Computed values

## (2×1) Si(100) with H on every dimer atom, one each, etch step (*Si)2SiF2 + F(g) → (*Si)SiF3 + *Si• (F• breaking the Si-Si back bond; once the site has reacted with 1 HF), lateral cell area of 1.18 nm²
r2SCAN+rVV10 results
remark: the path was followed in a higher electronic state
ΔZPE of reaction (separated reactants → product): 0.06 eV